Relaxed structures from a DFT study of an Al vacancy near the interface of Si3N4 on the polar faces of Al0.25Ga0.75N

They can include metastable forms and reference structures, such as a clean host or a free molecule. Learned potentials proposed many of the starting structures, and made any amorphous part.

A periodic cell (Al39Ga110H42N292Si100, net moment 3 μB), relaxed in HSE06:
583
Lattice="11.0371 11.4701 0 -11.9201 11.4701 0 -0.3003 -0.2072 23.7841" pbc="T T T"
H -4.185 10.316 0.017
H 7.286 10.324 0.018
N 0.038 6.633 0.532
N -1.723 12.671 0.465
N 9.755 12.675 0.472
N -0.403 18.106 0.527
N -2.305 4.412 0.676
N -2.749 15.883 0.672
N 0.75 3.525 0.834
N 2.121 8.903 0.846
N -0.916 9.683 0.827
N -7.175 11.078 0.768
N 4.303 11.079 0.769
N -4.933 13.451 0.792
N 6.548 13.454 0.801
N -8.089 14.187 0.829
N 3.389 14.187 0.829
N 0.307 14.997 0.832
N -5.836 16.499 0.758
N 5.648 16.499 0.763
N 1.682 20.376 0.84
N -1.358 21.159 0.821
N -3.174 7.375 0.918
N -6.235 8.045 0.913
N 5.24 8.045 0.913
N 2.661 17.28 0.948
N -3.621 18.852 0.904
N 3.097 5.809 0.961
N -4.008 10.422 1.004
N 7.468 10.425 1.004
N -10.285 11.889 0.958
N 1.194 11.888 0.954
Ga -3.179 13.965 1.23
Ga 8.3 13.972 1.242
Ga -1.339 7.86 1.332
Al -2.228 10.971 1.317
Al 9.249 10.974 1.316
Al -0.038 13.15 1.349
Ga -1.786 19.336 1.319
Al 0.404 1.681 1.355
Ga -0.527 4.874 1.392
Ga -3.645 5.576 1.44
Ga 1.786 7.053 1.373
Al 0.837 10.192 1.424
Ga -5.383 11.746 1.419
Ga 6.094 11.749 1.423
Ga -8.558 12.366 1.434
Ga 2.919 12.367 1.436
Ga -6.234 14.664 1.394
Ga 5.244 14.665 1.397
Ga 2.139 15.57 1.45
Ga -0.97 16.349 1.383
Ga -4.092 17.054 1.425
Ga 1.35 18.525 1.363
Al 0.396 21.662 1.423
Ga 2.578 4.096 1.455
Al 4.76 6.272 1.451
Ga -4.491 8.633 1.543
Ga 6.983 8.636 1.542
Ga -7.579 9.332 1.493
Ga 3.898 9.333 1.495
Al 4.322 17.741 1.451
N -2.252 10.936 3.234
N 9.224 10.942 3.232
N -3.129 13.978 3.233
N 0.356 1.758 3.271
N -2.689 2.519 3.251
N -0.515 4.848 3.305
N -1.377 7.841 3.292
N 0.859 10.079 3.33
N -0.09 13.228 3.263
N -0.962 16.323 3.305
N -4.101 17.029 3.346
N -1.827 19.317 3.275
N 0.417 21.546 3.33
N 2.574 4.056 3.402
N -3.653 5.549 3.364
N -6.653 6.331 3.372
N 4.823 6.333 3.371
N 1.73 7.115 3.369
N 6.944 8.619 3.449
N -7.581 9.323 3.418
N 3.894 9.326 3.42
N -5.394 11.675 3.366
N 6.081 11.679 3.37
N -8.427 12.427 3.381
N 3.047 12.431 3.384
N -6.258 14.794 3.354
N 5.216 14.795 3.356
N 2.131 15.533 3.395
N 1.295 18.584 3.355
N -4.53 8.614 3.451
Ga -2.276 4.289 3.948
Al 3.039 5.831 3.916
Ga -0.933 9.647 3.93
Ga -10.235 11.918 3.914
Ga 1.24 11.922 3.917
Ga -1.824 12.713 3.936
Ga 9.655 12.715 3.939
Ga -4.922 13.483 3.923
Ga 6.554 13.487 3.925
Ga 0.348 15.004 3.945
Ga -2.721 15.759 3.913
Al 2.599 17.303 3.916
Ga -1.378 21.118 3.929
Ga 0.802 3.522 3.963
Ga -0.034 6.608 3.991
Ga -3.148 7.342 3.976
Al -6.263 8.08 4.012
Al 5.212 8.082 4.012
Al 2.137 8.856 3.996
Ga -4.027 10.435 3.967
Ga 7.45 10.44 3.967
Ga -7.135 11.144 4.032
Ga 4.34 11.148 4.035
Ga -8.017 14.227 3.986
Ga 3.455 14.232 3.99
Al -5.832 16.53 3.97
Al 5.647 16.528 3.972
Ga -0.48 18.08 3.973
Ga -3.592 18.816 3.968
Al 1.696 20.323 3.996
N 2.992 5.842 5.845
N -2.912 15.691 5.817
N 2.57 17.318 5.848
N -1.383 1.236 5.891
N 0.774 3.544 5.918
N -2.226 4.302 5.899
N -5.366 5.043 5.859
N -0.033 6.556 5.941
N -3.143 7.359 5.912
N -6.282 8.13 5.893
N 5.187 8.133 5.892
N 2.164 8.847 5.898
N -9.297 8.868 5.898
N -0.943 9.644 5.882
N -4.058 10.45 5.92
N 7.418 10.461 5.92
N -10.226 11.933 5.889
N 1.253 11.915 5.893
N -1.827 12.681 5.893
N -4.948 13.412 5.897
N 6.549 13.43 5.899
N -8.027 14.22 5.928
N 3.463 14.223 5.933
N 0.483 14.864 5.862
N -5.833 16.52 5.857
N -0.416 18.271 5.872
N -3.596 18.84 5.908
N -1.394 21.144 5.88
N -7.11 11.13 5.983
N 4.366 11.132 5.986
Ga -2.716 2.503 6.511
Ga 2.568 4.051 6.519
Al -0.495 4.8 6.522
Ga -3.602 5.558 6.497
Ga -6.693 6.322 6.516
Ga 4.761 6.325 6.514
Al 1.719 7.091 6.489
Ga -1.366 7.868 6.534
Ga -4.5 8.641 6.505
Ga 6.967 8.653 6.503
Al -7.574 9.371 6.524
Al 3.891 9.367 6.522
Ga -10.648 10.146 6.543
Ga 0.832 10.134 6.549
Ga -2.27 10.902 6.544
Ga 9.204 10.931 6.543
Al -5.378 11.674 6.532
Al 6.103 11.687 6.53
Ga -3.167 13.924 6.524
Ga -6.252 14.729 6.528
Ga 5.235 14.729 6.533
Ga 2.148 15.543 6.543
Ga -4.071 17.058 6.507
Al 1.322 18.578 6.506
Ga -1.836 19.368 6.543
Ga 0.386 1.738 6.554
Ga -8.468 12.435 6.56
Ga 3.008 12.438 6.563
Ga -0.074 13.173 6.578
N -0.487 4.788 8.418
N -3.649 5.552 8.433
N 1.725 7.092 8.38
N -4.531 8.624 8.45
N 6.944 8.627 8.448
N -7.55 9.33 8.415
N 3.922 9.328 8.413
N -5.383 11.681 8.437
N 6.095 11.687 8.435
N -4.1 17.029 8.434
N 1.302 18.57 8.387
N 0.417 1.7 8.525
N -2.72 2.502 8.454
N 2.611 4.006 8.48
N -6.648 6.314 8.477
N 4.823 6.316 8.474
N -1.373 7.907 8.475
N -10.632 10.19 8.518
N 0.846 10.183 8.522
N -2.267 10.909 8.497
N 9.209 10.918 8.495
N -8.496 12.47 8.524
N 2.982 12.47 8.528
N -0.024 13.153 8.538
N -3.166 13.957 8.457
N -6.288 14.753 8.488
N 5.196 14.753 8.492
N 2.184 15.477 8.492
N -1.821 19.389 8.477
N -0.918 16.255 8.641
Ga -2.278 4.309 9.029
Ga -0.038 6.6 9.026
Ga -3.164 7.357 9.018
Al -6.253 8.088 9.031
Al 5.222 8.089 9.029
Ga -2.744 15.768 9.008
Ga -0.469 18.099 9.007
Ga -3.608 18.831 9.023
Ga -1.39 1.237 9.108
Ga 0.844 3.514 9.129
Al -5.368 5.032 9.053
Ga 3.02 5.812 9.09
Ga -9.318 8.864 9.112
Ga 2.155 8.851 9.11
Ga -4.052 10.405 9.088
Ga 7.426 10.409 9.085
Ga -7.167 11.133 9.066
Ga 4.311 11.132 9.064
Ga -1.833 12.698 9.119
Ga -4.946 13.463 9.093
Ga 6.543 13.468 9.093
Al -8.023 14.227 9.1
Al 3.467 14.223 9.106
Ga 0.433 14.954 9.14
Al -5.82 16.502 9.051
Ga 2.586 17.285 9.102
Ga -0.919 9.688 9.193
Al -10.202 11.923 9.164
Al 1.28 11.911 9.172
Ga -1.361 21.17 9.191
N -5.349 4.998 10.947
N -0.018 6.639 10.95
N -3.136 7.378 10.926
N -6.266 8.083 10.919
N 5.211 8.083 10.916
N -2.733 15.778 10.947
N -5.795 16.469 10.944
N -0.456 18.121 10.946
N -3.579 18.85 10.928
N -2.282 4.311 10.953
N 2.964 5.839 11.037
N 7.431 10.409 11.049
N -7.212 11.045 11.006
N 4.267 11.044 11.005
N -8.018 14.233 11
N 3.466 14.231 11.005
N 2.526 17.31 11.045
N -1.41 1.295 11.052
N 0.82 3.495 11.126
N -9.298 8.808 11.079
N 2.178 8.802 11.078
N -4.048 10.408 11.051
N -10.233 11.92 11.087
N 1.248 11.915 11.094
N -1.852 12.76 11.058
N -4.884 13.447 11.062
N 6.599 13.448 11.063
N 0.389 14.953 11.144
N -0.922 9.751 11.212
N -1.363 21.226 11.21
Ga -0.509 4.863 11.527
Ga -0.95 16.334 11.503
Al 0.354 1.707 11.644
Al -2.691 2.578 11.578
Ga -3.616 5.617 11.583
Ga -6.693 6.269 11.562
Ga 4.781 6.269 11.558
Ga -1.381 7.896 11.604
Ga -4.495 8.592 11.566
Ga 6.981 8.594 11.566
Al -7.551 9.263 11.603
Al 3.926 9.262 11.601
Ga -5.455 11.635 11.595
Ga 6.024 11.636 11.594
Al -3.135 14.045 11.576
Ga -6.252 14.697 11.628
Ga 5.231 14.696 11.632
Ga -4.061 17.088 11.58
Ga -1.823 19.37 11.603
Al 1.668 7.069 11.677
Ga -8.445 12.435 11.703
Ga 3.037 12.433 11.707
Al -0.087 13.168 11.656
Al 1.229 18.543 11.676
Ga 2.604 4.055 11.781
Ga -2.348 11.022 11.76
Ga 9.131 11.027 11.755
Ga 2.168 15.524 11.789
Ga -10.536 10.117 11.866
Ga 0.943 10.112 11.869
H 0.238 1.507 13.223
H -0.211 12.956 13.232
H -8.213 12.589 13.286
H 3.269 12.592 13.29
N -2.535 2.944 13.384
N -5.824 11.493 13.428
N 5.656 11.493 13.427
N -2.976 14.413 13.38
N -1.123 16.668 13.44
N -0.682 5.197 13.454
N -3.401 5.765 13.497
N -6.465 6.101 13.458
N 5.008 6.101 13.455
N 1.387 7.154 13.549
N -1.492 7.809 13.496
N -4.502 8.274 13.453
N 6.974 8.273 13.452
N -3.844 17.234 13.494
N 0.947 18.626 13.548
N -1.934 19.28 13.495
N -7.424 8.685 13.555
N 4.053 8.685 13.554
N 2.948 4.277 13.658
N -6.349 14.608 13.733
N 5.132 14.607 13.735
N 2.512 15.75 13.663
N -9.907 9.832 13.815
N 1.571 9.83 13.816
N -2.9 11.473 13.809
N 8.58 11.474 13.808
H -0.018 4.532 13.877
Si -2.325 4.563 13.93
H -7.218 9.618 13.947
H 4.259 9.617 13.945
H -5.379 14.863 13.946
H 6.103 14.859 13.948
Si -2.764 16.034 13.922
H -0.457 16.003 13.859
Si -3.087 7.407 14.009
Si -5.993 7.612 14.043
Si 5.484 7.611 14.042
Si -3.53 18.876 14.006
Si -0.219 6.838 14.115
Si -0.661 18.306 14.11
Si -7.372 16.12 14.216
Si 4.111 16.121 14.219
H 0.451 2.649 14.306
Si 2.379 8.345 14.314
H 0.014 14.118 14.304
Si 1.937 19.816 14.314
H -2.16 10.982 14.362
H 9.319 10.982 14.359
Si -4.523 11.195 14.491
Si 6.957 11.194 14.49
Si -6.308 12.824 14.456
Si 5.17 12.823 14.457
Si -3.076 13.196 14.566
Si 8.402 13.196 14.568
N 0.555 3.389 15.009
N 0.116 14.861 15.005
Si 2.174 3.906 15.125
Si -10.581 10.605 15.11
Si 0.898 10.605 15.111
Si 1.734 15.377 15.126
N -4.655 12.861 15.151
N 6.823 12.86 15.152
N -10.392 12.277 15.38
N 1.088 12.276 15.382
N -0.804 10.655 15.531
N -1.246 22.125 15.53
N -2.273 4.316 15.597
N -2.712 15.788 15.589
N -3.019 7.854 15.715
N -8.551 14.216 15.707
N 2.929 14.216 15.71
N -3.461 19.323 15.713
N -1.376 1.839 15.767
N -5.794 7.657 15.754
N 5.684 7.656 15.753
N -4.893 10.182 15.789
N 6.586 10.181 15.788
N -7.259 11.948 15.771
N 4.22 11.947 15.771
N -1.816 13.31 15.764
N -0.391 6.788 15.867
N -7.223 16.309 15.947
N -0.832 18.257 15.863
Si -0.86 3.46 16.026
N -8.674 8.049 16.006
N 2.804 8.048 16.006
Si -1.3 14.931 16.02
N 4.259 16.308 15.951
Si -0.095 0.811 16.136
Si -0.536 12.281 16.135
Si -8.895 12.655 16.143
Si 2.585 12.655 16.145
H -2.437 5.106 16.204
H -2.876 16.578 16.196
N 1.942 5.256 16.253
Si -4.448 8.592 16.291
Si 7.031 8.591 16.289
N 1.502 16.725 16.254
Si -1.677 7.583 16.748
Si -7.11 7.934 16.747
Si 4.369 7.934 16.746
N -10.198 10.024 16.748
N 1.281 10.023 16.748
Si -2.118 19.052 16.745
Si -6.211 10.871 16.777
Si 5.268 10.87 16.777
Si -7.39 14.819 16.843
Si 4.09 14.819 16.844
H -5.508 13.533 16.927
H 5.971 13.531 16.928
Si 0.487 5.752 17.006
Si 0.046 17.222 17.003
Si 3.434 5.399 17.055
Si -0.369 10.201 17.15
Si 2.995 16.869 17.057
Si -0.811 21.671 17.149
Si -8.973 9.165 17.445
Si 2.506 9.164 17.446
N -7.24 9.581 17.376
N 4.239 9.58 17.376
N -0.413 4.216 17.468
N -0.854 15.686 17.464
N -6.235 13.836 17.58
N 5.245 13.834 17.582
H -4.67 6.054 17.698
H -5.112 17.525 17.695
N -1.183 8.917 17.787
N -9.332 12.832 17.787
N 2.149 12.831 17.789
N -1.625 20.386 17.785
N -0.146 0.316 17.859
N -2.079 6.433 17.944
N -0.587 11.787 17.859
N -2.521 17.903 17.941
N 4.048 6.708 17.951
N -4.402 8.773 18.006
N 7.077 8.773 18.005
N -5.081 11.596 18.032
N 6.399 11.596 18.032
N 3.607 18.178 17.952
N 3.492 4.012 18.06
N 3.052 15.481 18.062
H -9.894 12.098 18.189
H 1.587 12.097 18.19
N 0.601 6.75 18.439
N 0.159 18.22 18.436
H -3.179 13.617 18.527
H 8.301 13.617 18.526
Si -3.991 17.467 18.648
Si -3.55 5.997 18.651
Si -4.115 10.366 18.73
Si 7.364 10.365 18.73
Si -9.248 14.206 18.796
Si 2.232 14.205 18.797
Si -1.418 3.895 18.906
Si -1.86 15.365 18.902
N -1.829 2.213 18.977
Si -6.021 12.756 19.01
Si 5.46 12.756 19.011
N -2.271 13.683 18.975
N -3.124 4.434 19.201
Si -0.912 6.517 19.228
N -9.372 8.849 19.182
N 2.107 8.848 19.183
N -3.567 15.904 19.198
Si -1.354 17.987 19.225
Si -1.116 0.688 19.275
Si -1.558 12.159 19.273
N -2.505 10.677 19.351
N 8.974 10.676 19.351
Si -1.374 9.302 19.486
Si -1.815 20.771 19.485
Si -4.98 8.129 19.568
Si 6.498 8.129 19.567
Si 4.27 6.284 19.67
Si 3.828 17.754 19.671
N 1.301 3.035 19.826
Si 1.6 7.269 19.786
N -6.943 11.41 19.81
N 4.537 11.41 19.811
N 0.859 14.505 19.825
Si 1.158 18.739 19.783
N -0.548 4.983 19.932
N -0.989 16.452 19.929
N -8.105 13.767 19.976
N 3.373 13.769 19.98
N -6.5 16.381 20.026
N 4.979 16.381 20.028
N 2.56 5.866 20.125
N -3.984 6.866 20.101
N -6.587 7.93 20.119
N 4.892 7.93 20.119
N 2.118 17.335 20.124
N -4.425 18.335 20.098
N -1.585 7.779 20.169
N -4.842 9.758 20.169
N 6.637 9.757 20.169
N -5.525 13.96 20.224
N 5.954 13.96 20.225
N -2.026 19.248 20.166
Si -4.376 4.06 20.295
Si -4.818 15.53 20.292
N -0.028 9.893 20.436
Si -9.762 10.067 20.421
Si 1.717 10.067 20.422
N -9.784 11.793 20.358
N 1.696 11.793 20.358
N -0.47 21.363 20.434
Si 1.125 4.663 20.468
Si 0.683 16.133 20.465
Si -7.028 14.842 20.61
Si 4.452 14.842 20.613
Si -6.697 9.745 20.651
Si 4.782 9.745 20.651
Si -8.151 12.206 20.653
Si 3.328 12.206 20.654
Si 1.126 1.603 20.905
Si 0.685 13.073 20.904
N -0.491 0.938 20.997
H -0.385 10.706 20.951
N -0.933 12.408 20.995
H -0.828 22.175 20.951
Si -2.789 7.378 21.319
H 0.147 8.224 21.347
Si -3.231 18.847 21.316
H -0.295 19.694 21.344
N 0.693 7.365 21.398
N 0.251 18.835 21.395
N -8.341 9.893 21.516
N 3.139 9.893 21.517
Si -4.219 10.094 21.767
Si 7.261 10.093 21.766
N -4.134 4.327 22.034
N -3.548 11.748 22.015
N 7.932 11.747 22.019
N -4.577 15.798 22.031
N 0.771 4.831 22.182
N -1.936 6.032 22.212
N -3.282 8.745 22.176
N 8.198 8.744 22.172
N 0.329 16.301 22.179
N -2.378 17.501 22.207
N -5.95 10.152 22.253
N 5.53 10.152 22.253
H -4.355 12.299 22.326
H 7.126 12.296 22.335
N -7.856 12.413 22.33
N 3.624 12.413 22.331
N -7.417 15.117 22.265
N 4.064 15.116 22.268
Si -1.669 1.257 22.376
N 1.665 2.299 22.394
N -1.373 3.036 22.381
H -6.018 6.141 22.393
H 5.458 6.143 22.39
Si -2.111 12.725 22.372
N 1.223 13.769 22.393
N -1.815 14.506 22.378
Si -0.17 6.241 22.492
Si -0.612 17.711 22.487
Si -2.523 4.408 22.687
Si -2.966 15.877 22.683
Si -7.429 10.831 22.803
Si 4.05 10.831 22.804
Si -6.163 16.223 22.788
Si 5.319 16.222 22.792
Si 0.366 3.351 22.895
Si -8.502 13.885 22.893
Si 2.978 13.884 22.893
Si -0.077 14.821 22.892
H 1.889 8.685 23.61
H -1.263 9.459 23.589
H 1.451 20.164 23.604
H -1.701 20.941 23.583
H -3.527 7.332 23.693
H -6.504 7.889 23.678
H 4.969 7.89 23.678
H -3.978 18.818 23.68
